Computed values

* the gas-phase reaction NbCl5(NCMe) → NbCl5 + MeCN, NCMe: acetonitrile: a collision-limit estimate on ωB97M-V//PBE0-D3(BJ) (remark: not checked against measurements) log10 of an upper bound on the high-pressure rate constant in s⁻¹ at 200 °C 9.7, log10 of an upper bound on the high-pressure rate constant in s⁻¹ at 300 °C 11.1, log10 of an upper bound on the high-pressure rate constant in s⁻¹ at 400 °C 12.0
* gas-phase reaction In(NMe2)2(OH) → In(NMe2)(OH) + NMe2: a collision-limit estimate on r2SCAN-D4//PBE0-D3(BJ) (remark: not checked against measurements) log10 of an upper bound on the high-pressure rate constant in s⁻¹ at 200 °C -0.1